| Crystal | System | Method | Remark | -1/-2 trap level above the Al0.25Ga0.75N valence band edge [eV] |
|---|---|---|---|---|
| oxygen vacancy near the Al2O3/Al0.25Ga0.75N(0001) interface | depth 1.1 Å in a-Al2O3 from interface 2 with the N face (000-1) of Al0.25Ga0.75N | TASK | one site in one model; one charge is only metastable; the glass itself may hold the carrier; the defect moves or rebonds away from this site; the same calculation in HSE06 missed its lab check | 4.03 |